First-principles data

Within PBEsol, an isolated Ta atom adsorbed on the basal plane of single-layer 1T-HfS2 (remark: the same calculation in r2SCAN+rVV10 missed its lab check on barriers) is found to have a hopping diffusion barrier E_hop along the lowest-barrier direction of 1.022 eV.

Within HSE06 on r²SCAN geometries, an O atom (bonded to 2 In and 1 Ga; to 3 In and 1 Ga without the defect; 3.52 Å from the defect) at interstitial H (charge -1; as a hydroxyl; nearest metals Ga at 2.3 Å, In at 2.4 Å, In at 2.5 Å, In at 2.7 Å and In at 2.8 Å) in indium gallium oxide (amorphous, 2 In per 1 Ga) (remark: such values missed their lab check; a learned potential made the glass; it may ionize in a larger cell; metals trap two of the electrons, and in HSE06 such forms are almost never as stable as charge +1) is found to have a ¹⁷O quadrupolar coupling constant C_Q of 5.12 MHz.

A surface Zr atom (bonded to 6 O, and to N of the adsorbate; 1.5 Å below the adsorbate-free surface's top heavy atom) beside the adsorbed product of the step O-Zr(NMe2)3* → O-Zr(NMe2)(NMeCH2)* + HNMe2 (earlier: Zr(NMe2)4 binds at O-H and loses NMe2 as HNMe2) on monoclinic ZrO2(-111) hydroxylated to 4.5 bridged OH groups/nm² (coverage 0.75 per nm²) was studied in PBEsol ΔSCF on r²SCAN+rVV10 geometries (remark: its lab check passed, but had no case like this; its calibration, in a metal, may not carry over; the product may have lower forms; less sure for a transition metal in a compound), where its Zr 3d5/2 binding energy (referenced to the vacuum level of the adsorbate-free surface, calibrated to one measured line) equals 185.72 eV.

Within r2SCAN, an O atom (bonded to 4 In at 2.10 to 2.33 Å) in amorphous In-Ga-Zn-O (In:Ga:Zn = 3:2:1) (defect-free, quenched sample 6) (remark: such values missed their lab check; a learned potential made the glass; the sign means little, as η is near 1) is found to have a ¹⁷O quadrupolar coupling constant C_Q of -2.02 MHz and a η_Q of 0.91.

Within r²SCAN+rVV10, the reaction Ge-Se + H2O → Ge-OH + H-Se of one molecule with one Ge-Se bond in amorphous phase of GeSe (at one 2.43 Å bond picked for a low transition state, with the attacked Ge bonded to 2 Se and 2 Ge, and the leaving Se to 2 Ge at an angle of 94° to the bond, before the molecule comes) (remark: a learned potential made the glass) is found to have a Bader atomic charge Q of the attacked germanium centre of 0.51 e and a Bader effective charge of the departing Se atom of -0.52 e.

Within r2SCAN, Al on Si's site next to a vacancy of C in 4H-SiC (P63mc) (on the hexagonal site of Si and the quasi-cubic site of C, net spin 0 μB at charge -1 and 1 μB at charge -2, in a metastable form at charge -1) (remark: the spin is unsure; a lower electronic state was found; such energies were too low in their lab check) is found to have a vertical photoionisation energy for electron release from charge state -2 of 0.56 eV and an E_em^vert (h⁺ capture, initial q = -2) of 2.04 eV.

Within PBEsol ΔSCF on r²SCAN+rVV10 geometries, a C atom (in C5H4; bonded to 2 C, and to 2 W of the surface) of the adsorbed product of the step C5H5* → C5H4* + H* (earlier: Cp is adsorbed alone) on clean W(110) (coverage 0.88 per nm²) (remark: its lab check passed, but had no case like this; the product may have lower forms) is found to have a C 1s binding energy (referenced to the Fermi level, calibrated to one measured line) of 284.23 eV.

The etch reaction CuI(s) + 2 pyridine(g) → CuI(py)2(g) (py = pyridine) of bulk solid CuI (F-43m) was studied in rev-vdW-DF2//r²SCAN+rVV10 (remark: only r2SCAN+rVV10 has a lab check's verdict), where its overall reaction energy per atom removed equals -0.05 eV.

Within transition-state theory with Eckart tunneling on ωB97M-V//ωB97X-D3(BJ), the vapor-phase conversion of MoBr4 to Mo((CH3)3CNH)Br3 by protonolysis with (CH3)3CNH2 (byproduct HBr) (remark: this method missed its lab check on rates) is found to have a decadic logarithm of the reaction rate constant in cm³ per molecule per second at 100 °C in the high-pressure limit of -20.3, a decadic logarithm of the reaction rate constant in cm³ per molecule per second at 200 °C in the high-pressure limit of -19.2, a decadic logarithm of the reaction rate constant in cm³ per molecule per second at 300 °C in the high-pressure limit of -18.4 and a decadic logarithm of the reaction rate constant in cm³ per molecule per second at 400 °C in the high-pressure limit of -17.8.

A Ga atom (bonded to 4 O; 3.68 Å from the defect) at interstitial H (charge +1; as a hydroxyl; nearest metals In at 2.5 Å, In at 2.7 Å, In at 2.8 Å, Zn at 2.9 Å and Zn at 3.1 Å) in amorphous In-Ga-Zn-O (In:Ga:Zn = 2:1:3) was studied in r2SCAN (remark: such values missed their lab check; a learned potential made the glass; the sign means little, as η is near 1), where its ⁷¹Ga C_Q equals 11.6 MHz and its η_Q equals 1.

Within ωB97M-V//ωB97X-D3(BJ), the gas-phase dissociation Nb(O)HEt2⁺ (rearranged) → Nb(O)HEt + C2H5⁺ (remark: not checked against measurements) is found to have a dissociation energy (T = 0 K) of 3.74 eV.

Within r2SCAN, the defect pair of interstitial hydrogen and off-center chlorine substituting for ruthenium in Ru (P63/mmc, no. 194) (96-site supercell, 4.85 Å apart, sharing no host neighbours, Cl beside 3 Ru, H beside 6 Ru) is found to have a shortest H-Ru interatomic distance of 1.90 Å.

Within harmonic transition-state theory on rev-vdW-DF2, the reaction Al(CH3)2Cl* → Al(CH3)2* + Cl* on Al/Co-terminated CoAl(110) precovered with 3.3 PF3 per nm² (0.91 nm² cell) (remark: this method missed its lab check on clean surfaces' barriers; an adsorbate has partly split; the saddle is mainly another motion than the bond's breaking; may be too fast, as any rise to the separated fragments isn't counted) is found to have a log10 k_fwd (s⁻¹) at 200 °C of 10.6, a log10 k_fwd (s⁻¹) at 300 °C of 10.9 and a log10 k_fwd (s⁻¹) at 400 °C of 11.1.

Within transition-state theory on HSE06-D3(BJ)//r²SCAN+rVV10, the etch step (*O)SiF3 + HF(g) + H2O(g) → *OH + H2O(g) + SiF4(g) (HF breaking the last Si-O back bond, with H2O as the proton's relay; once the site has reacted with 2 HF) on hydroxylated low-cristobalite SiO2(101) with 4.9 non-geminal silanols per nm² (1.63 nm² cell) (remark: r2SCAN+rVV10 missed its lab check on barriers; the products lie above the transition state; this method's largest rise lies between other states) is found to have a log10 of the rate constant (s⁻¹) from an intermediate at 25 °C of -2.5, a log10 of the rate constant (s⁻¹) from an intermediate at 250 °C of 4.0 and a log10 of the rate constant (s⁻¹) from an intermediate at 600 °C of 7.5.

Within r²SCAN ΔSCF on r²SCAN+rVV10 geometries, a surface Hf atom (bonded to 6 O, and to O of the adsorbate; 1.9 Å below the adsorbate-free surface's top heavy atom) beside the adsorbed product of the step O-W(NtBu)2(NMe2)* + H2O → O-W(NtBu)2(OH)* + HNMe2 (earlier: W(NtBu)2(NMe2)2 binds at O-H and loses NMe2 as HNMe2) on hydroxylated monoclinic HfO2 (-111) facet with 2.3 terminal OH and 2.3 μ-OH groups per nm² (coverage 0.76 per nm²) (remark: its lab check passed, but had no case like this; the product may have lower forms; less sure for a transition metal in a compound) is found to have a Hf 4f7/2 binding energy shift relative to the substrate peak of -0.05 eV, an initial-state contribution to the substrate-referenced hafnium 4f7/2 binding-energy shift of -0.11 eV and a relaxation contribution to the Hf 4f7/2 chemical shift with respect to the substrate peak of 0.06 eV.

A Cl atom (bonded to Sn, and to Ir of the surface; one of 2 alike) of intact adsorbed SnCl4 on Ir(111)-(2×2)-O (θ = 1/4, fcc sites) (coverage 0.98 per nm²) was studied in PBEsol ΔSCF on r²SCAN+rVV10 geometries (remark: not checked against measurements; at best metastable, as a reacted form is lower), where its Cl 2p3/2 BE shift (after adding the work function of the surface without adsorbates, reference: Cl attached to Sn in SnCl4 vapor) equals -2.75 eV.

Within HSE06//r²SCAN+rVV10, Cl-passivated Ge(111) slab, one Cl per top Ge atom, with 3.2 Cl per square nanometre adsorbed on it (1.25 nm² cell) (remark: a rebuilt layer, which a real surface needn't reach; r2SCAN+rVV10 missed its lab check on level shifts) is found to have a highest occupied state of the slab's upper half relative to the vacuum level of -6.65 eV and a lowest unoccupied state in the upper half of the slab, referenced to the vacuum level of -6.29 eV.

Within RPBE on rescaled r²SCAN geometries, helium trapped by the silicon vacancy in Pd2Si (P-62m, no. 189) (the lowest of the inequivalent Si sites) (remark: not checked against measurements) is found to have a log10 of the vacancy concentration per host atom required to trap 50% of the He at 100 °C of -13.5, a log10 of the vacancy concentration per host atom required to trap 50% of the He at 400 °C of -7.9 and a log10 of the vacancy concentration per host atom required to trap 50% of the He at 800 °C of -5.3.

Within r²SCAN+rVV10 + harmonic transition-state theory on rescaled rev-vdW-DF2 geometries and vibrations, outward transport of fluorine atoms at the Al3Ti (110) facet terminated by aluminum (the most weakly bound atom of an adsorbed layer of 5.7 F atoms/nm² (4 per cell), with the others left on the surface, from its most stable site up to 2.15 Å deep to that on the surface) (remark: not checked against measurements; a lower route may have been missed) is found to have a base-10 logarithm of the rate constant in s⁻¹ at 200 °C of -0.5, a base-10 logarithm of the rate constant in s⁻¹ at 300 °C of 1.8 and a base-10 logarithm of the rate constant in s⁻¹ at 400 °C of 3.4.

Within r²SCAN+rVV10//rev-vdW-DF2, the reaction H2* → 2 H* on Al-terminated Al3Ta(110) precovered with 8.6 Cl per nm² (1.4 nm² cell) (remark: the same calculation in rev-vdW-DF2 missed its lab check on clean surfaces' barriers; the layer has a lower arrangement that the search missed; the surface itself rearranges; may include a further rebuilding of the surface; the saddle is mainly another motion than the bond's breaking; it binds differently on the clean surface) is found to have a transition-state destabilisation relative to the clean surface, both energies referenced to the gas (positive = less stable) of -0.25 eV.

Within PBEsol on HSE06 geometries, an N vacancy (charge 0; spin moment 1 μB; 1.3 Å into the GaN from the interface at the Ga face (0001) of GaN; nearest its centre are O at 0.2 Å, Ga at 2.0 Å and Ga at 2.0 Å) in a stack of polar-oriented GaN with SiO2 overlayers (remark: atoms' shifts narrowly missed their lab check; one small model of the interface; atoms move off their sites) is found to have an initial-state O 1s XPS shift produced by the defect at a single atomic site 0.2 Å from its center of 2.44 eV, an initial-state ΔBE(Ga 2p) due to the defect (single atom, lower ΔBE of 2 site types 2.0 Å from defect center) of -0.22 eV, a change in Ga 2p binding energy on introducing the defect (initial-state model, single atom, higher in value of 2 kinds of site 2.0 Å from the defect centre) of 0.29 eV, an initial-state ΔBE(Ga 2p) due to the defect (single atom, lower ΔBE of 2 site types 2.1 Å from defect center) of 0.24 eV, a change in Ga 2p binding energy on introducing the defect (initial-state model, single atom, higher in value of 2 kinds of site 2.1 Å from the defect centre) of 0.36 eV and an initial-state O 1s XPS shift produced by the defect at a single atomic site 2.9 Å from its center of -0.96 eV.

Within LAK on r²SCAN geometries, a Zn atom (neighbours O at 1.94, 1.96 and 2.05 Å; H at 1.66 Å; nearest metal Ga at 2.91 Å; 1.66 Å from the defect) at an O vacancy holding one H (charge +1; as H on metal; the missing O was bonded to 1 In and 2 Zn; nearest metals Zn at 1.9 Å, In at 1.9 Å, Zn at 1.9 Å, Ga at 3.5 Å and Ga at 3.7 Å) in amorphous In-Ga-Zn oxide (In:Ga:Zn = 1:2:1) (remark: such values missed their lab check; a learned potential made the glass; includes a lasting rearrangement of the glass) is found to have a ⁶⁷Zn quadrupolar coupling constant C_Q of 35.1 MHz and a η_Q of 0.23.

Within LDA, α-In2Se3-type Ga2S2Se QL, atomic order S-Ga-Se-Ga-S (bottom first) (in a form with sixfold metals and the middle anion centred (AbCaB), on its own relaxed lattice) (remark: not checked against measurements; the gap closes away from the polar form, so it's sensitive to the k-mesh) is found to have a ΔE_tot w.r.t. the polar polymorph of 161.24 meV per 5-atom cell.

Ce-doped polar orthorhombic HfO2 (Pca2₁) with Ce on 12.5% of cation sites ((111) film at +2% biaxial strain, one quasi-random Hf28Ce4O64 cell, uniform polarization reversal through the tetragonal structure) was studied in PBEsol (remark: not checked against measurements), where its energy barrier for polarization reversal equals 40.0 meV per formula unit, its energy difference between the reversed and initial states at fixed dopant positions equals -2.4 meV per formula unit and its ½ΔP on switching, c-axis component equals 43.7 μC cm⁻².

an O vacancy near the interface of Hf0.5Zr0.5O2/SiO2 on Si(001) (2.6 Å into the amorphous SiO2 from interface 4, the lower (001) face of Si against SiO2, at a site bonded to 2 Si) was studied in TASK (remark: one site in one model; shallow levels aren't counted; includes a wider rearrangement of the stack), where its stable charge state q for E_F = E_V (Si) equals 2 e and its stable charge q with the Fermi energy at the bottom of the Si conduction band equals 0.00 e.

Within HISS + transition-state theory with a kT/h prefactor, a Si3≡C• dangling bond near the SiO2/4H-SiC(1-100) interface (1.2 Å into the 4H-SiC from interface 2, total charge 0, reaction: C• + H2 → C-H + H) (remark: one path at one site in one model; the same calculation in HSE06 missed its lab check) is found to have a log10 of the zero-point-energy-corrected forward reaction frequency in Hz (s⁻¹) at 125 °C of 2.6, a log10 of the zero-point-energy-corrected forward reaction frequency in Hz (s⁻¹) at 400 °C of 7.1, a log10 of the ZPE-corrected reverse rate constant in s⁻¹ at 125 °C of 4.0 and a log10 of the ZPE-corrected reverse rate constant in s⁻¹ at 400 °C of 7.9.

Within r²SCAN on r²SCAN+rVV10 geometries, the reaction Nb-O + CH3OH → Nb-OCH3 + H-O of one molecule with one Nb-O bond in amorphous phase of Nb2O5 (at one 2.15 Å bond picked as typical, with the attacked Nb bonded to 6 O, and the leaving O to 3 Nb at angles of 118° and 131° to the bond) (remark: barely checked against measurements; a learned potential made the glass; other bonds change too; probably about 0.2 eV too low, to judge by coupled cluster on molecules; the search is unsure in glasses with a metal; the attacked bond doesn't fully break) is found to have an energy of the transition state with respect to the separated reactants (free molecule and glass) of 2.20 eV.

Within HSE06, Mg on Ti's site next to interstitial H in rutile TiO2 (P42/mnm) (charge 0, spin 1/2, about C1 symmetry, nucleus: O with 1 Mg at 2.09 Å and 2 Ti at 2.09 Å, with the most spin) (remark: this charge is never the stable one) is found to have a smallest-magnitude principal value of the ¹⁷O hyperfine tensor of 81.3 MHz, a ¹⁷O A-tensor eigenvalue of intermediate magnitude of 82.7 MHz, a largest-magnitude principal value of the ¹⁷O hyperfine tensor of -310 MHz and a core spin-polarisation contribution to A_iso(¹⁷O) of 112 MHz.

Within RPBE//r²SCAN+rVV10, the reaction Hf(OCH3)2* + F* + CH3OH(g) → Hf(OCH3)3* + HF(g) at a top Hf atom (originally bonded to 6 F) on HfF4 surface with (-111) orientation (1.78 nm² cell) (remark: not checked against measurements; a state may be metastable) is found to have a reaction energy of the ligand's uptake of 0.45 eV.

A chlorine–chlorine defect pair (Cl_O–Cl_O) in cuprite Cu2O (in its lowest form at each charge) was studied in DD-r²SCAN (remark: the supercell may bias an open shell's anisotropy; not checked against measurements), where its P_min (q = +1, E_F at VBM), lowest principal value of the elastic dipole tensor P_ij (P > 0 for expansion) equals 5.0 eV, its P_2 (principal elastic dipole components ordered P_1 ≤ P_2 ≤ P_3, positive = expansive), q = +1, E_F = E_VBM equals 8.3 eV and its P_max(q = +1, E_F = E_VBM), largest eigenvalue of the elastic dipole tensor (positive = expansion) equals 12.7 eV.

a vacancy on the C site near the Al2O3-on-4H-SiC(0001) interface (1.4 Å into the 4H-SiC from interface 1, the Si face, (0001), of 4H-SiC against Al2O3, at a site bonded to 4 Si) was studied in r2SCAN (remark: one site in one model; one charge is only metastable; the defect moves or rebonds away from this site; not converged with the cell's size; the same calculation in HSE06 missed its lab check), where its E_t − E_v (+4/+3), 4H-SiC equals -0.19 eV, its E_t − E_v (+4/+2), 4H-SiC equals -0.19 eV and its E_t − E_v (+3/+2), 4H-SiC equals -0.18 eV.

The band of the rock of CH3 bonded to Si (mixed with the antisymmetric Si-C stretch of CH3 bonded to Si; the 2nd highest in wavenumber of 3 such; 2 modes per cell) at the reacting site after the step O-H* + SiMe3(NMe2) → O-SiMe3* + HNMe2 on Si0.5Ge0.5(100), with OH on each dimer's Si and H on its Ge, on alternate sides of the row (1.2 nm² cell) was studied in r²SCAN+rVV10 (remark: one random arrangement of the alloy; the product may have lower forms), where its assigned motion's contribution to the vibrational band equals 64 %.